Simulation summary

When a (0001) slab of Zn₃Mo [P6₃/mmc] (film thickness 6.6 Å) is calculated with MACE-MPA-0 (machine-learned potential), the surface energy per unit area is 1.3 J m⁻².
We ran DFT-PBEsol on a (110) slab of AgBO₂ (silver metaborate) [I-42d] (film thickness 14.8 Å) and found that its surface energy per unit area is 0.4 J m⁻².
We ran MACE-MPA-0 (machine-learned potential) on a (100) slab of W₂VGeSi₅ [Fmm2] (film thickness 9.0 Å) and found that its surface energy per unit area is 1.8 J m⁻².
When a (100) slab of CoIrSrB₂ [I-4m2] (film thickness 7.5 Å) is calculated with BEEF-vdW (remark: doubtful: it includes the strain energy of another functional's geometry), the surface energy per unit area is 1.8 J m⁻².
We ran EAM (force field) on the (001) surface of Fe5Co6Al [Immm] (11.9 Å film) and found that its surface energy per unit area is 1.8 J m⁻².
When a (010) slab of Rh₅V [Cmmm] (film thickness 22.5 Å) is calculated with r2SCAN+SOC (remark: doubtful: it includes the strain energy of another functional's geometry), the surface energy per unit area is 2.3 J m⁻².
We ran BEEF-vdW on a (110) slab of Cu₅Ag [P4/mmm] (film thickness 5.6 Å) (remark: doubtful: it includes the strain energy of another functional's geometry) and found that its surface energy per unit area is 1.2 J m⁻².
When the (100) surface of TiPd3 [I4/mmm] (7.7 Å film) is calculated with DFT-r2SCAN, the surface energy per unit area is 2.0 J m⁻².
When a (010) slab of Au₇Pd₄ [P-1] (film thickness 9.7 Å) is calculated with DFT-r2SCAN, the surface energy per unit area is 1.3 J m⁻².
When a (100) slab of LaSb₂ (lanthanum diantimonide) [P4/nmm] (film thickness 4.5 Å) is calculated with DFT-PBEsol, the surface energy per unit area is 0.8 J m⁻².
When the (0001) surface of ZrTi2Ni9 [R-3m] (18.7 Å film) is calculated with DFT-r2SCAN, the surface energy per unit area is 2.5 J m⁻².
We ran SCAN+rVV10 on the (110) surface of Mg2ZnS2Se [Cmc21] (6.0 Å film) (remark: doubtful: it includes the strain energy of another functional's geometry) and found that its surface energy per unit area is 0.6 J m⁻².
When a (10-10) slab of Pt₂YGe [P6₃/mmc] (film thickness 15.0 Å) is calculated with DFT-HSE06 (remark: doubtful: it includes the strain energy of another functional's geometry), the surface energy per unit area is 1.8 J m⁻².
We ran DFT (LDA) on a (100) slab of UAsS [P4/nmm] (film thickness 5.7 Å) (remark: doubtful: it includes the strain energy of another functional's geometry) and found that its surface energy per unit area is 1.5 J m⁻².
We ran DFT-r2SCAN on the (111) surface of In3Sn [Pm-3m] (13.6 Å film) and found that its surface energy per unit area is 0.4 J m⁻².
When a (11-20) slab of AlZn₂Ba [R-3m] (film thickness 6.6 Å) is calculated with SevenNet-l3i5 (machine-learned potential), the surface energy per unit area is 0.5 J m⁻².
We ran vdW-DF-cx on a (10-10) slab of BiIrY [P-62m] (film thickness 6.6 Å) (remark: doubtful: it includes the strain energy of another functional's geometry) and found that its surface energy per unit area is 1.4 J m⁻².
We ran DFT-r2SCAN on the (010) surface of Ca3Al2Ge4 [C2/m] (8.2 Å film) and found that its surface energy per unit area is 1.0 J m⁻².
We ran vdW-DF-C09 on a (100) slab of Ni₅Mo [Cmmm] (film thickness 5.3 Å) (remark: doubtful: it includes the strain energy of another functional's geometry) and found that its surface energy per unit area is 3.3 J m⁻².
We ran DFT-HSE06 on a (100) slab of NiMnCaP₂ [I-4m2] (film thickness 3.8 Å) (remark: doubtful: it includes the strain energy of another functional's geometry) and found that its surface energy per unit area is 0.6 J m⁻².
When a (11-20) slab of Ta₃AsP₂ [P-6m2] (film thickness 8.3 Å) is calculated with HISS (remark: doubtful: it includes the strain energy of another functional's geometry), the surface energy per unit area is 2.7 J m⁻².
We ran r2SCAN+SOC on a (100) slab of Pt₃Ti₃Ge₂Si [Imm2] (film thickness 6.2 Å) (remark: doubtful: it includes the strain energy of another functional's geometry) and found that its surface energy per unit area is 2.2 J m⁻².
We ran SOGGA on a (11-20) slab of ordered InP₀.₇₅As₀.₂₅ [P3m1] (film thickness 10.5 Å) (remark: doubtful: it includes the strain energy of another functional's geometry) and found that its surface energy per unit area is 0.6 J m⁻².
We ran r2SCAN+SOC on a (110) slab of ZnLaCa [I4mm] (film thickness 5.1 Å) (remark: doubtful: it includes the strain energy of another functional's geometry) and found that its surface energy per unit area is 0.7 J m⁻².
When the (001) surface of Pt2Ni5 [C2/m] (11.3 Å film) is calculated with DFT-r2SCAN, the surface energy per unit area is 2.4 J m⁻².
When a (100) slab of CdCu₂SiS₄ [I-42m] (film thickness 8.1 Å) is calculated with r2SCAN+SOC, the surface energy per unit area is 0.9 J m⁻².
When a (11-20) slab of ordered Mg₀.₂₅Cd₀.₂₅Zn₀.₅Te [R3m] (film thickness 8.8 Å) is calculated with DFT-r2SCAN, the surface energy per unit area is 0.3 J m⁻².
When a (100) slab of ordered Cs₀.₆Rb₀.₄I [C2/m] (film thickness 22.9 Å) is calculated with r2SCAN+rVV10+SOC (remark: doubtful: it includes the strain energy of another functional's geometry), the surface energy per unit area is 0.3 J m⁻².
When the (110) surface of HfZr4Zn5 [P4/mmm] (9.3 Å film) is calculated with DFT-PBEsol, the surface energy per unit area is 1.9 J m⁻².
We ran r2SCAN+SOC on the (100) surface of Tl2ZnSnSe4 [I-42m] (12.0 Å film) (remark: doubtful: it includes the strain energy of another functional's geometry) and found that its surface energy per unit area is 0.2 J m⁻².
When a (001) slab of TaAsTe [Immm] (film thickness 19.3 Å) is calculated with MS0 (remark: doubtful: it includes the strain energy of another functional's geometry), the surface energy per unit area is 1.2 J m⁻².
We ran HISS on the (101) surface of SrCo2Sb2 [I4/mmm] (12.0 Å film) (remark: doubtful: it includes the strain energy of another functional's geometry) and found that its surface energy per unit area is 0.2 J m⁻².